C7H6ClNO4S [P-1, triclinic], uniaxial strain ε = -0.5% along [001] by HSE06+D3(BJ) (remark: doubtful: the cell may not be fully relaxed) -> calculated smallest direct gap 3.671 eV
C14H24Ge2 [C2/m, monoclinic], 4 GPa by HSE06+BSE -> binding energy of the lowest direct exciton 1.705 eV, refractive index at 589 nm with excitons 1.885
TaCrNb2C4 [C2/m] by MS1 -> net magnetic moment 0.23 μB per atom
CsMg4Bi3 [P4/mmm] by DFT-HSE06 (remark: doubtful: it includes the strain energy of another functional's geometry) -> formation energy -0.48 eV per atom
Nb3WSe6 [R3, rhombohedral] by mBEEF (remark: doubtful: the average over energy may be far from the value at the Fermi level itself, and can even change the other way) -> density of states within about 0.2 eV of the Fermi level 0.680 states/eV per atom
Fe4IrRhSi2 [P-4m2, tetragonal] by DFT-PBEsol (remark: doubtful) -> magnetocrystalline anisotropy (positive for an easy axis) 0.017 meV/atom, magnetocrystalline anisotropy per volume (positive for an easy axis) 0.230 MJ/m³
Rb3CoH6 [Fm-3m, cubic] by MS2 -> formation energy -0.30 eV per atom
CuZnInO3 [P3m1, trigonal] by rev-vdW-DF2 -> density of states within about 0.2 eV of the Fermi level 0.805 states/eV per atom
ordered Cd0.5Zn0.5O [I4_1/amd, tetragonal], 2.5 GPa by DFT-r2SCAN -> change in volume -1.460 %
Fe3Cu [P6_3/mmc, hexagonal] by DFT-PBEsol -> net magnetic moment 1.30 μB per atom
Sc2NiInO6 [R3, rhombohedral] by DFT-PBEsol -> volume 11.1 Å³ per atom
Ag2ScAlO4 [P2/m] by DFT-HSE06 -> calculated smallest direct gap 3.265 eV
Li2YScTe4 [Imma, orthorhombic] by SevenNet-l3i5 (machine-learned potential) -> shear modulus (Hill average) 15.36 GPa, Young's modulus (Hill average) 40.35 GPa, highest zone-centre vibration of the computed cell 235.7 cm⁻¹, energy relative to the P2/m order -0.436 meV/atom, Poisson's ratio (Hill average) 0.314, longitudinal speed of sound in a polycrystal 3.372 km/s
VBSbO [P4/nmm, tetragonal] by DFT-PBEsol -> reflectance at 589 nm 51.75 %, refractive index at 589 nm 2.788, extinction coefficient at 589 nm 2.960, refractive index at 193 nm 1.369, extinction coefficient at 193 nm 1.867
Ga2STe2 [Imm2] by DFT-PBEsol -> formation energy -0.39 eV per atom
wurtzite AlP [P63mc] by GFN1-xTB (tight binding) -> volume 21.5 Å³ per atom